| Crystal | Symmetry | Functional | Result |
|---|---|---|---|
| Na2ScCrS4 | P2/m | r2SCAN | nearest neighbours (Cr–S) 2.47 Å; nearest neighbours (Sc–S) 2.57 Å; nearest neighbours (Na–S) 2.79 Å |
| Ti$_{2}$NbAlB$_{8}$ | P6/mmm, No. 191 | r2SCAN | nearest neighbours (B–B) 1.75 Å; nearest neighbours (Ti–B) 2.34 Å; nearest neighbours (Al–B) 2.38 Å; nearest neighbours (Nb–B) 2.44 Å |